Simulation summary

At the r2SCAN level, orthorhombic La2InGa2 (Cmmm, #65) shows a CIELAB lightness L* of 79, a redness (a*) of -2, a CIELAB b* (+ yellow, − blue) of 4 and a CIELAB chroma C* of 5.

According to r2SCAN+rVV10, orthorhombic EuBrCl (Pnma, #62) has an energy separation between the spin-up and spin-down valence band maxima of 3.46 eV and an onset of opposite-spin states above the bottom of the conduction band of 0.47 eV.